DFT results

* Ag2AuHf3Zn6 (space group Immm): r²SCAN N(E) within ~0.4 eV of EF 0.387 states/eV per atom, Voigt–Reuss–Hill shear modulus 36.96 GPa, E_Hill 100.9 GPa, maximum zone-centre vibrational frequency of the computational cell 203.2 cm⁻¹, mixing energy relative to HfAgZn2 and HfAuZn2 in the Fm-3m structure -1.033 meV/atom, ν_VRH 0.364
* AgInZr4 (space group P2/m): MN15-L N(E) within ~0.4 eV of EF 0.890 states/eV per atom
* C3Pb2Sn3 (space group R3m): GGA-PBEsol N(E) within ~0.4 eV of EF 0.284 states/eV per atom, maximum zone-centre vibrational frequency of the computational cell 1385 cm⁻¹
* BaCuCrAs2 (space group I-4m2): r²SCAN N(E) within ~0.4 eV of EF 0.385 states/eV per atom, spin polarization near the Fermi level 94.99 %, maximum spin magnetic moment on a single atom 3.219 Bohr magnetons
* Mn2Pd3Cu (space group P4/mmm): BEEF-vdW N(E) within ~0.4 eV of EF 0.392 states/eV per atom, maximum spin magnetic moment on a single atom 3.958 Bohr magnetons
* Zr4SnGe (space group Imma): WC N(E) within ~0.4 eV of EF 0.788 states/eV per atom
* C4Ca3Fe4La (space group I4mm), -0.5% biaxial strain in the (100) plane: HISS N(E) within ~0.4 eV of EF 0.316 states/eV per atom, E_strain 0.524 meV/atom, avg. in-plane stress (+ = tension) -1.054 GPa
* Ta4Pd5Pt (space group Cmmm): r2SCAN+SOC N(E) within ~0.4 eV of EF 0.635 states/eV per atom, mixing energy relative to Ta2Pd3 and Ta2Pt3 in the I4/mmm structure -31.80 meV/atom
* Nb7Ta2 (space group C2/m): SG4 N(E) within ~0.4 eV of EF 1.376 states/eV per atom
* AlPt3 (space group R-3m): GGA-PBEsol N(E) within ~0.4 eV of EF 0.576 states/eV per atom
* Zn3Y6Al2In (space group Immm): HSE12s N(E) within ~0.4 eV of EF 0.494 states/eV per atom
* Fe2PdPt (space group I-4m2): HSE06 (remark: doubtful: this method may have relaxed the cell to another structure than the given one) N(E) within ~0.4 eV of EF 0.329 states/eV per atom, spin polarization near the Fermi level -32.51 %, maximum zone-centre vibrational frequency of the computational cell 235.2 cm⁻¹, mixing energy relative to FePt and FePd in the I41/amd structure -24.86 meV/atom
* Sc2CoNi5B4 (space group Cmmm): HSE06 N(E) within ~0.4 eV of EF 0.334 states/eV per atom, maximum zone-centre vibrational frequency of the computational cell 701.4 cm⁻¹
* Hf3S2Zr (space group P-3m1): LDA N(E) within ~0.4 eV of EF 0.366 states/eV per atom
* MnOsSi4 (space group P4/mmm): AM05 N(E) within ~0.4 eV of EF 0.390 states/eV per atom
* As2Fe8PSb (space group Imm2): PBEsol+SOC N(E) within ~0.4 eV of EF 0.972 states/eV per atom, maximum spin magnetic moment on a single atom 2.405 Bohr magnetons, maximum magnitude of the site-projected orbital moment 0.085 Bohr magnetons, mixing energy relative to Fe4SbAs and Fe4AsP in the Imma structure 34.45 meV/atom
* CGe11 (space group P3m1): GGA-PBEsol N(E) within ~0.4 eV of EF 0.130 states/eV per atom, Voigt–Reuss–Hill shear modulus 46.32 GPa, E_Hill 115.2 GPa, c11 135.8 GPa, c12 51.94 GPa, c13 29.09 GPa
* P3S2TeY6 (space group C2/m), +3.38% shear strain between [100] and [010]: r²SCAN N(E) within ~0.4 eV of EF 0.329 states/eV per atom, E_strain 4.931 meV/atom, tangential stress 1.990 GPa
* NiSe2 (space group P-3m1): HSE06 N(E) within ~0.4 eV of EF 0.362 states/eV per atom
* Sc2ZnCdSn2 (space group Amm2): vdW-DF-C09 N(E) within ~0.4 eV of EF 0.443 states/eV per atom
* Ba9Se2Te (space group C2/m): HSE06 N(E) within ~0.4 eV of EF 1.023 states/eV per atom, maximum zone-centre vibrational frequency of the computational cell 111.8 cm⁻¹, mixing energy relative to Ba3Se and Ba3Te in the R-3m structure 3.584 meV/atom
* CN2Ti6Zr3 (space group C2/m): vdW-DF3-opt2 N(E) within ~0.4 eV of EF 0.740 states/eV per atom
* AlBa2MgZn (space group Cm): r²SCAN N(E) within ~0.4 eV of EF 0.671 states/eV per atom, maximum zone-centre vibrational frequency of the computational cell 279.6 cm⁻¹, mixing energy relative to Ba2Zn2Al and Ba2Mg2Al in the Immm structure 19.46 meV/atom
* CoGaHfNi (space group Imm2): LDA N(E) within ~0.4 eV of EF 0.800 states/eV per atom
* Hf2Ir6Pt3Zr (space group C2/m): AM05 N(E) within ~0.4 eV of EF 0.506 states/eV per atom
* 1T-S2Ti: LDA N(E) within ~0.4 eV of EF 0.259 states/eV per atom
* CoFe2Si (space group I-4m2): r²SCAN N(E) within ~0.4 eV of EF 0.523 states/eV per atom, spin polarization near the Fermi level -5.15 %, maximum spin magnetic moment on a single atom 2.826 Bohr magnetons
* NiSn2 (space group Fm-3m): AM05 (remark: doubtful) N(E) within ~0.4 eV of EF 0.375 states/eV per atom
* Mo3Nb4Ta2W3 (space group Cm): r2SCAN+SOC N(E) within ~0.4 eV of EF 0.727 states/eV per atom, mixing energy relative to TaNb2Mo3 and TaNb2W3 in the P2/m structure 0.547 meV/atom
* Ti3NbMoAl (space group I4/mmm): HSE06 N(E) within ~0.4 eV of EF 0.957 states/eV per atom
* Zr2VCrGe2 (space group Immm): r2SCAN+SOC (remark: doubtful) N(E) within ~0.4 eV of EF 0.434 states/eV per atom, maximum spin magnetic moment on a single atom 2.873 Bohr magnetons, maximum magnitude of the site-projected orbital moment 0.027 Bohr magnetons
* CuLaMgZn (space group Imm2): BEEF-vdW N(E) within ~0.4 eV of EF 0.605 states/eV per atom